First-principles data

| Formula | Method | Remark | Reaction energy with each species adsorbed separately [eV] |
|---|---|---|---|
| CHNH(ads) → HCN(ads) + H(ads) on the Ru(10-15) surface | rev-vdW-DF2 | not checked against measurements | -0.39 |